Calculated properties

| Compound | System | Method | Remark | Hafnium-177 hyperfine interaction tensor eigenvalue closest to zero [MHz] | Hafnium-177 hyperfine interaction tensor eigenvalue with the middle absolute value [MHz] | Principal component of A(¹⁷⁷Hf) with the largest absolute value [MHz] |
|---|---|---|---|---|---|---|
| monoclinic HfO₂ | Zr-Ta pair (Zr(Hf)–Ta(Hf)), charge 0, spin 1/2, about C1 symmetry, nucleus: Hf with 7 O at 2.04 to 2.25 Å, 3.44 Å from the atom with the most spin | hybrid DFT (HSE06) | hardly checked against measurements for such a metal; the isotropic part lacks core polarization | 6.57 | 6.74 | 7.41 |